Computed values

crystal, space group, observed, functional, theoretical lowest direct bandgap [eV]
3C-carborundum, #216, "smallest direct gap = 6.0 eV (3C, 298 K)", GW (G0W0@LDA), 5.681